Computed values

WSe2 (6 layers) in stacking configuration AbA→BcB→CaC→AbA→BcB→AbA, bottom-up stacking notation, uppercase anions; r²SCAN+rVV10 (remark: not checked against measurements); mean electrostatic potential at layer 5's atoms minus layer 4's (from the bottom): -47.9 mV; electron transfer upward from layer 4 to layer 5: 1.47 ×10¹² cm⁻²; mean electrostatic potential at layer 6's atoms minus layer 5's (from the bottom): 38.8 mV; electron transfer upward from layer 5 to layer 6: -1.36 ×10¹² cm⁻²